Computed values

| compound | symmetry | case | expt. | functional | remark | ΔHf [eV atom⁻¹] |
|---|---|---|---|---|---|---|
| Ce3Al | Pm-3m | - | Ce3Al (P63/mmc): formation enthalpy = -22 kcal/mol, or -0.239 eV/atom (298 K) | PET-OMat-S (machine-learned potential) | - | -0.16 |
| Mo2S3Se | P3m1 | - | - | GGA-PBE | doubtful: it includes the strain energy of another functional's geometry | -0.82 |
| WReSe4 | P-6m2 | - | - | LDA | doubtful: it includes the strain energy of another functional's geometry | -0.30 |
| W4S3Se4Te | P3m1 | - | - | rev-vdW-DF2 | - | -0.61 |
| Rb4TiPtF12 | P-3m1 | - | - | GGA-PBE | doubtful: it includes the strain energy of another functional's geometry | -2.68 |
| body-centered tetragonal ZnO | - | - | ZnO (zincite, P63mc): formation enthalpy = -348 kJ/mol (298 K) | SevenNet-l3i5 (machine-learned potential) | - | -1.41 |
| WRu2 | Fd-3m | - | - | AM05 | doubtful: it includes the strain energy of another functional's geometry | 0.37 |
| InP | P-6m2 | - | InP (F-43m): formation enthalpy = -88.7 kJ/mol (298 K) | r²SCAN | doubtful: it includes the strain energy of another functional's geometry | 0.10 |
| CoGeCrO4 | Pnma | - | - | PBE+U | - | -1.83 |
| Fe3Co5B4 | Amm2 | - | - | GGA-PBE | - | -0.27 |
| Fe7CoPdNi5 | P4mm | - | - | vdW-DF-C09 | doubtful: it includes the strain energy of another functional's geometry | -0.02 |
| Ni8GeSi7 | Pm | - | - | TPSS | doubtful: it includes the strain energy of another functional's geometry | -0.49 |
| TaW3S4Se4 | P3m1 | - | - | PBE+D3(BJ) | - | -0.79 |
| TaNb2CO2 | Cm | - | - | AM05 | - | -1.29 |
| Sr2HfZrO6 | C2/m | - | - | r²SCAN | - | -3.69 |
| ZnIn2SiO6 | R-3 | - | - | SevenNet-l3i5 (machine-learned potential) | - | -1.75 |
| Ca2Mg2Fe9O17 | P1 | - | - | PBE+U | - | -2.08 |
| Cu2PbSiO4 | Pmmm | - | - | PBE+D3(BJ) | - | -0.86 |
| KBiHf2O6 | Amm2 | started as Cm | - | MACE-MPA-0 (machine-learned potential) | - | -2.85 |
| CdF2 | P6222 | - | CdF2 (Fm-3m): formation enthalpy = -700.4 kJ/mol (298 K, fluorine bomb calorimetry) | PET-MAD-S 1.6 (machine-learned potential) | - | -2.16 |
| SiPdGe | P31m | - | - | GGA-PBEsol | doubtful: it includes the strain energy of another functional's geometry | -0.17 |
| TiNbN2 | I41/amd | - | - | GGA-PBE | - | -1.36 |
| Sn2LaNbO6 | C2/m | - | - | SCAN | doubtful: it includes the strain energy of another functional's geometry | -2.40 |
| KAuO2 | P-3m1 | - | - | MACE-MPA-0 (machine-learned potential) | - | -0.51 |
| A15 V3Ge | - | - | formation enthalpy = -141.2 kJ/mol (cubic, 298 K) | rev-vdW-DF2 | doubtful: it includes the strain energy of another functional's geometry | -0.34 |
| WTiO4 | Cmmm | - | - | revPBE | - | -2.28 |
| BiMn2PO6 | R3m | - | - | GGA-PBE | - | -1.47 |
| Ru2IrNi | Pmm2 | - | - | PET-OMat-S (machine-learned potential) | - | 0.05 |
| TiReS2Se2 | - | sheet | - | GGA-PBEsol | - | -0.82 |
| Ca2HfSnO6 | Pmm2 | - | - | GGA-PBE | doubtful: it includes the strain energy of another functional's geometry | -2.65 |
| Fe2CoNi | P-6m2 | - | - | SevenNet-0 (machine-learned potential) | - | -0.02 |
| Pb5C4Ge | R3m | - | - | MS2 | doubtful: it includes the strain energy of another functional's geometry | 1.36 |